crystal, space group, theory, electron effective mass mn* (density of states) [m0], NC (300 K) [cm⁻³], energy separation to the next conduction band [eV], hole effective mass mp* [m0], "m*_DOS,h [m0]", valence-band effective DOS at 300 K [cm⁻³]
K3Nd2SbTe6, C2/m, r2SCAN+rVV10, 3.3, 1.5e+20, 0.06, 1.5, 5.1, 2.9e+20